First-principles data

* Ca3La3Pb2 in R-3m: PBEsol near-Fermi-level density of states (DOS, window half-width ≈ 0.4 eV) 0.863 states/eV per atom, VRH shear modulus G 24.41 GPa, Hill Young's modulus E_H 59.75 GPa, elastic stiffness constant C11 76.27 GPa, elastic stiffness constant C12 24.27 GPa, elastic stiffness constant C13 13.29 GPa
* Ni3IrSi4 in Pm: PBEsol a 5.179 Å, lattice constant b 3.360 Å, unit cell dimension c 5.738 Å
* Ga3AsSb2 in I-4m2, (100) surface, 6.3 Å film: LDA mean NN distance 2.533 Å, geometric slab thickness excluding atomic radii 4.795 Å, shortest nearest-neighbor distance 2.436 Å
* Si6C5Ge in Pmm2: r2SCAN near-Fermi-level density of states (DOS, window half-width ≈ 0.4 eV) 0.072 states/eV per atom
* SnC in P63mc: PBEsol computed band gap 0.89 eV
* In2BrI in Amm2, ultrathin sheet, number of layers: 1: LDA (VWN) computed lowest direct band-gap energy E_dir 1.857 eV
* 2H-WSe2 in P63/mmc, neutral Se interstitial, 24-atom cell: HSE06@PBE computed maximum bandgap in the neighbourhood of the Fermi energy 0.904 eV, computed energy gap between occupied and unoccupied states 0.904 eV; vs expt.: WSe2 (P63/mmc): band gap = 1.2 eV (n-type)
* NaLiGa8 in C2/m, neutral Li self-interstitial, periodic cell with 30 atoms: r2SCAN near-Fermi-level density of states (DOS, window half-width ≈ 0.4 eV) 0.181 states/eV per atom
* wurtzite cadmium telluride(10-10) slab, 12.1 Å thick film: PW91 (remark: doubtful: it includes the strain energy of another functional's geometry) surface energy 0.26 J/m^2
* AuGa(001) slab in Pnma, 9.5 Å thick film: PBEsol surface energy 1.11 J/m^2
* TaAg3 in Pm-3m: PBE ΔH_f 0.65 eV/atom
* RuCoNiAl in F-43m: PBEsol (remark: without LO-TO splitting) highest Γ-point phonon frequency 348 cm-1
* Fe3Ni(010) slab in Cmmm, 5.8 Å thick film: PET-OMat-S (machine-learned potential) surface energy 2.36 J/m^2
* δ′-LiAl3(311) slab, 12.1 Å thick film: PBE near-Fermi-level density of states (DOS, window half-width ≈ 0.2 eV) 0.364 states/eV per atom
* GeSnO4(010) slab in Cmmm, 10.0 Å thick film: PBEsol surface energy 1.17 J/m^2
* Zn2TiO4 in P4122, Ga substituting for Zn (4-fold site), 1 in 8: PBE energy of substitution 0.20 eV
* CdHgZn2S4(11-20) slab in P3m1, 8.0 Å thick film: HSE06@PBE valence band maximum below the vacuum level 6.67 eV
* FeRh, (110) film, about 8 Å thick, with Mg for the outermost Fe: PBEsol net magnetization 1.11 μB per atom
* Ga2AlPAs2(11-20) slab in P3m1, 10.0 Å thick film: SCAN E_vac − E_CBM 4.30 eV
* wurtzite SiGe(11-20) slab in P63mc, H-capped slab of thickness 7.9 Å: r2SCAN computed lowest direct band-gap energy E_dir 2.455 eV
* NaCuO in I4/mmm, neutral Na monovacancy, 36-atom supercell, elemental reference states: SevenNet-l3i5 (machine-learned potential) energy of formation 2.00 eV
* YbH2 in Pnma, (001) surface, 9.8 Å film: HSE06 (remark: 4f levels left out) computed lowest direct band-gap energy E_dir 3.826 eV
* SnSi5C6 in R3, Bi atom occupying a Sn lattice site, 1 of 4 replaced: PBEsol energy of substitution 3.23 eV
* LiZrNbCu in Pmm2: PBE a 2.719 Å, lattice constant b 4.343 Å, unit cell dimension c 11.25 Å
* NiGaS2Br2 in Pmm2: HSE06 (remark: doubtful) maximum local spin moment 0.221 Bohr magnetons
* quicklime, (001)-oriented slab, roughly 14 Å in thickness, outermost Ca sites occupied by Sr: PBE E_vac − E_CBM 0.52 eV
* rock-salt PbTe in Fm-3m: HSE06 computed band gap 1.29 eV; vs expt.: band gap = 0.32 eV (rock salt, 300 K)
* Cs2ZrBr3I3 in R3m, neutral Zr monovacancy, periodic cell with 36 atoms: LDA total magnetization of the cell 2 Bohr magnetons, maximum local spin moment 0.965 Bohr magnetons
* lithium aluminum oxide(001) slab in P41212, 9.4 Å thick film: PW91 valence band maximum below the vacuum level 6.37 eV
* GeSb2SeTe3 in R3m: r²SCAN+rVV10 (remark: doubtful: it includes the strain energy of another functional's geometry) ΔH_f -0.12 eV/atom
* niobium monocarbide, (001)-oriented slab, roughly 11 Å in thickness, outermost Nb sites occupied by V: PBE near-Fermi-level density of states (DOS, window half-width ≈ 0.2 eV) 0.501 states/eV per atom
* Bi4Si3O12 in I-43d, neutral Bi vacancy, 38-atom cell: PBEsol mean outward relaxation of the nearest neighbours around the defect 0.279 Å, maximum atomic displacement in the host lattice 0.397 Å